Computed values

Q: What does r2SCAN meta-GGA give for the (0 0 1) surface plane of rutile (titania) (t_film = 14.6 Å)?
A: The surface formation energy is 1.4 J m-2.
Experiment gives TiO2 (rutile, P42/mnm) a mean surface energy of 2.2 J/m² (calorimetry).